DFT results

Task: estimate the DFT-r2SCAN result for Be<sub>3</sub>CH<sub>2</sub> (space group P-62m, no. 189).
Answer: calculated band gap E<sub>g</sub> 1.44 eV

Task: estimate the r²SCAN+U result for CoLi<sub>3</sub>Mn<sub>2</sub>O<sub>6</sub> (space group C2, no. 5).
Answer: E<sub>form</sub> -2.00 eV atom⁻¹

Q: What does r²SCAN+rVV10 give for Rb2MoBr6 (space group I4/mmm, tetragonal)?
A: The calculated direct gap E<sub>g</sub>^dir is 0.14 eV.

Q: What does DFT-r2SCAN give for Ir<sub>2</sub>KSb<sub>2</sub> (space group I4/mmm, no. 139)?
A: The shear elastic modulus is 27 GPa and the elastic modulus (E) is 68 GPa.

Q: What does DFT-PBE give for potassium bismuthate (space group R-3, no. 148)?
A: The volume is 17.9 Å^3/atom.

Task: estimate the r²SCAN, on the structure from r²SCAN result for Mg2TaN3 (space group C2/m).
Answer: r2SCAN electronic dielectric constant ε<sub>∞</sub> 7.31

Task: estimate the DFT-r2SCAN result for sodium phosphanide (space group P2<sub>1</sub>/m, no. 11).
Answer: magnetization M 0.00 μB per atom

Task: estimate the DFT-r2SCAN result for FeN<sub>2</sub>Re (space group P6<sub>3</sub>/mmc, no. 194).
Answer: volumetric mass density 11.65 g/cc, energy above the convex hull of competing phases 137 meV/atom, cohesive energy of the solid 5.42 eV atom⁻¹ and DOS at E<sub>F</sub> 0.37 per eV per atom

Task: estimate the DFT-r2SCAN result for CaFeSi (space group P4/nmm).
Answer: E<sub>form</sub> -0.37 eV atom⁻¹

Q: What does DFT-r2SCAN give for Ag<sub>5</sub>Al<sub>2</sub>Fe<sub>3</sub>S<sub>10</sub> (space group Pm, no. 6)?
A: The volume is 21.0 Å^3/atom.

Task: estimate the r²SCAN+U result for GaMoO<sub>3</sub> (space group R32, no. 155).
Answer: volumetric mass density 6.57 g/cc and energy above the convex hull of competing phases 20 meV/atom

Task: estimate the DFT-r2SCAN result for O<sub>7</sub>P<sub>2</sub>V (space group P2<sub>1</sub>, no. 4).
Answer: E<sub>form</sub> -2.43 eV atom⁻¹